DFT results

Within r2SCAN with HSE06 band edges, Si on Al's site in Ga2AlN3 (Imm2) (in the growth that favours it most) is found to have a formation energy E_f of the defect with charge +1 for a Fermi level at the top of the valence band of -2.45 eV and a formation energy E_f of the defect with charge 0 for a Fermi level at the top of the valence band of 1.28 eV.
Interstitial H in Mg3ZnO4 (Cm) (in the growth that favours it most) was studied in r2SCAN with HSE06 band edges, where its E_form (EF at midgap) equals 1.01 eV.